Calculations on the aqueous-phase conversion of [In(H2O)6]³⁺ to [InCl(H2O)5]²⁺ by coordination of Cl⁻ and loss of H2O with ωB97M-V/SMD//B3LYP-D4 with 12 explicit outer waters (remark: this method missed its lab check; the method's mean absolute error on like measurements is 1.8 log units) yield a log10 of the complex formation constant at 25 °C of 1.5 and a standard Gibbs free energy of reaction at 25 °C of -8.3 kJ mol⁻¹.
Calculations on the binding of the C6H4N3⁻ anion to [Sn(H2O)5]²⁺ yielding [Sn(C6H5N3)(OH)(H2O)2]⁺ + 2 H2O in water (ligand, in any protonation state: benzotriazole) with PBE0-D3(BJ)/SMD//B3LYP-D4 with no outer waters (remark: the same calculation in ωB97M-V/SMD missed its lab check; the method's mean absolute error on like measurements is 8.8 log units) yield a log10 of the complex formation constant at 25 °C of 11.8.
With PBE0-D3(BJ)/SMD//B3LYP-D4 with 12 explicit outer waters, we obtain for the aqueous equilibrium [Cu(C2H8N2)(H2O)]⁺ + C2H8N2 ⇌ [Cu(C2H8N2)2]⁺ + H2O (ligand, in any protonation state: ethylenediamine) (remark: the same calculation in ωB97M-V/SMD missed its lab check; the method's mean absolute error on like measurements is 2.2 log units; a structure keeps a stray imaginary mode) a log10 of the complex formation constant at 25 °C of 6.7.
Calculations on the reaction [Ni(H2O)6]²⁺ + NCS⁻ ⇌ [Ni(NCS)(H2O)5]⁺ + H2O in aqueous solution (ligand, in any protonation state: thiocyanate) with ωB97M-V/SMD//B3LYP-D4 with no outer waters (remark: this method missed its lab check; the method's mean absolute error on like measurements is 8.1 log units) yield a log10 of the complex formation constant at 25 °C of 6.8 and a standard Gibbs free energy of reaction at 25 °C of -39.1 kJ mol⁻¹.
With LC-ωPBE-D3(BJ)/SMD//B3LYP-D4 with no outer waters, we obtain for the complexation equilibrium [Cu(C2H3O2)(H2O)5]⁺ + C2H3O2⁻ ⇄ [Cu(C2H3O2)2(H2O)3] + 2 H2O in water (ligand, in any protonation state: acetate) (remark: the same calculation in ωB97M-V/SMD missed its lab check; the method's mean absolute error on like measurements is 8.8 log units) a log10 of the complex formation constant at 25 °C of 8.7.
Calculations on [Fe(C2O4)(H2O)4]^+ + C2O4^2- = [Fe(C2O4)2(H2O)2]^- + 2 H2O (aqueous) (ligand, in any protonation state: oxalate) with r2SCAN-D4/SMD//B3LYP-D4 with 12 explicit outer waters (remark: the same calculation in ωB97M-V/SMD missed its lab check; the method's mean absolute error on like measurements is 1.9 log units) yield a log10 of the complex formation constant at 25 °C of 8.7.
Calculations on the aqueous equilibrium [Cr(HO2)2(H2O)4]⁺ + HO2⁻ ⇌ [Cr(HO2)3(H2O)3] + H2O (ligand, in any protonation state: peroxide) with ωB97M-V/SMD//B3LYP-D4 with no outer waters (remark: this method missed its lab check; the method's mean absolute error on like measurements is 8.1 log units) yield a log10 of the complex formation constant at 25 °C of 14.5 and a standard Gibbs free energy of reaction at 25 °C of -82.7 kJ mol⁻¹.
With PBE0-D3(BJ)/SMD//B3LYP-D4 with no outer waters, we obtain for the complexation equilibrium [Ni(H2O)6]²⁺ + Cl⁻ ⇌ [NiCl(H2O)5]⁺ + H2O in water (remark: the same calculation in ωB97M-V/SMD missed its lab check; the method's mean absolute error on like measurements is 8.8 log units) a log10 of the complex formation constant at 25 °C of 9.4.